{"compound": "In₂Al₃P₃As₂(112̄0) surface", "space_group": "R3m", "system": "6.1 Å film", "method": "PBEsol", "conduction band minimum below the vacuum level [eV]": 4.9}
{"compound": "ordered Sn₀.₂₅Si₀.₂₅Ge₀.₅(110) surface", "space_group": "I4̄2d", "system": "10.3 Å film, hydrogen-capped", "method": "HSE06@PBE", "conduction band minimum below the vacuum level [eV]": 3.3}
{"compound": "CuInSe₂(112̄0) surface", "space_group": "R3m", "system": "6.2 Å film", "method": "PBE", "conduction band minimum below the vacuum level [eV]": 4.6, "experiment": "CuInSe2 (chalcopyrite, I-42d): electron affinity 4.58 eV (300 K)"}
{"compound": "BiSbSeTe₂", "space_group": "P2₁/m", "system": "2D sheet, 1 layer", "method": "r2SCAN+D3(BJ)", "conduction band minimum below the vacuum level [eV]": 4.3}
{"compound": "alpha-quartz SiO₂(0001) surface", "space_group": "P3₂21", "system": "5.5 Å film", "method": "LDA", "conduction band minimum below the vacuum level [eV]": 5.2, "experiment": "SiO2 (amorphous): electron affinity 0.9 eV (300 K, approximate)"}
{"compound": "AlN(112̄0) surface", "system": "11.0 Å film", "method": "HSE06", "conduction band minimum below the vacuum level [eV]": 2.5, "experiment": "AlN (wurtzite, P63mc): electron affinity 1.9 eV (298 K)"}
{"compound": "Hf₂ZrS₆", "system": "neutral vacant Zr site (Va_Zr) in a sheet, 36-atom cell", "method": "PBE", "conduction band minimum below the vacuum level [eV]": 5.1}
{"compound": "rock-salt RbH", "space_group": "Fm-3m", "system": "(110) surface, 6.3 Å film", "method": "HSE06@PBE", "conduction band minimum below the vacuum level [eV]": 0.9}
{"compound": "GeSe", "system": "sheet", "method": "SCAN", "conduction band minimum below the vacuum level [eV]": 3.4}
{"compound": "LiF(110) surface", "system": "12.9 Å film", "method": "r2SCAN", "conduction band minimum below the vacuum level [eV]": 0.6, "experiment": "LiF (Fm-3m): electron affinity 1 eV (nanostructure, 15 nm nanocrystalline film on Si(001), not epitaxial, (e)"}
{"compound": "cubic Ag₂O(111) surface", "space_group": "Pn3̄m", "system": "13.6 Å film", "method": "PBEsol", "conduction band minimum below the vacuum level [eV]": 4.7}
{"compound": "ScGaO3", "space_group": "R3c", "system": "(11-20) surface, 5.2 Å film", "method": "PBEsol", "conduction band minimum below the vacuum level [eV]": 3.7}
{"compound": "AgGaBr₄", "space_group": "C2/m", "system": "2D sheet, 1 layer", "method": "LDA", "conduction band minimum below the vacuum level [eV]": 5.0}
{"compound": "CdInAlO₄(112̄0) surface", "space_group": "R3m", "system": "6.7 Å film", "method": "PBE+D3", "conduction band minimum below the vacuum level [eV]": 4.8}
{"compound": "CsAgCl2", "space_group": "Cmcm", "system": "(001) surface, 8.7 Å film", "method": "PBE", "conduction band minimum below the vacuum level [eV]": 2.8}
{"compound": "CrSiTe₃", "system": "2D sheet", "method": "LDA+U", "conduction band minimum below the vacuum level [eV]": 4.8}
{"compound": "NbOI2", "space_group": "C2", "system": "sheet, 3 layers", "method": "HSE06@PBE", "conduction band minimum below the vacuum level [eV]": 3.8}
{"compound": "brucite MgH₂O₂", "system": "2D sheet, 1 layer", "method": "PBE+D3", "conduction band minimum below the vacuum level [eV]": 0.5}
{"compound": "orthorhombic SrZrO₃(001) surface", "space_group": "Pnma", "system": "5.8 Å film", "method": "PBEsol", "conduction band minimum below the vacuum level [eV]": 2.0}
{"compound": "orthorhombic LiGaS₂(100) surface", "system": "13.1 Å film", "method": "PBE+D3(BJ)", "conduction band minimum below the vacuum level [eV]": 3.7}
{"compound": "CsNC", "space_group": "Amm2", "system": "(010) surface, 11.5 Å film", "method": "HSE06", "conduction band minimum below the vacuum level [eV]": 0.8}
{"compound": "Ga2Al3P4As", "space_group": "R3m", "system": "(11-20) surface, 3.9 Å film", "method": "r2SCAN+rVV10", "conduction band minimum below the vacuum level [eV]": 3.7}
{"compound": "m-HfO₂(001) surface", "system": "5.2 Å film", "method": "HSE06@PBE", "conduction band minimum below the vacuum level [eV]": 2.2, "experiment": "HfO2 (phase not stated): electron affinity 2.7 eV"}
{"compound": "2H-GaS", "system": "2D sheet, 3 layers", "method": "HSE06@PBE", "conduction band minimum below the vacuum level [eV]": 3.7}
{"compound": "Al₆P₃As₂Sb(100) surface", "space_group": "C2", "system": "12.0 Å film", "method": "HSE03", "conduction band minimum below the vacuum level [eV]": 4.3}
{"compound": "TiSiC2", "space_group": "P63mc", "system": "(11-20) surface, 8.1 Å film", "method": "HSE06", "conduction band minimum below the vacuum level [eV]": 3.3}
{"compound": "InAlO₃(112̄0) surface", "space_group": "R3c", "system": "7.7 Å film", "method": "PBEsol", "conduction band minimum below the vacuum level [eV]": 4.8}
{"compound": "ordered InTe₀.₇₅S₀.₂₅", "system": "2D sheet", "method": "HSE06@PBE", "remark": "doubtful", "conduction band minimum below the vacuum level [eV]": 3.5}
{"compound": "Ge₃Si₆C(010) surface", "space_group": "Cm", "system": "7.5 Å film", "method": "PBEsol", "conduction band minimum below the vacuum level [eV]": 4.6}
{"compound": "TiO₂(B)", "system": "(001)-oriented surface, 18.8 Å film", "method": "PBEsol", "conduction band minimum below the vacuum level [eV]": 4.4, "experiment": "TiO2 (phase not stated): electron affinity 4 eV"}
{"compound": "Sn₂BiNbO₆", "space_group": "R3", "system": "2D sheet, 1 layer", "method": "r2SCAN+rVV10", "conduction band minimum below the vacuum level [eV]": 2.8}
{"compound": "M'-YTaO₄(010) surface", "space_group": "P2/c", "system": "16.3 Å film", "method": "PBEsol", "conduction band minimum below the vacuum level [eV]": 3.6}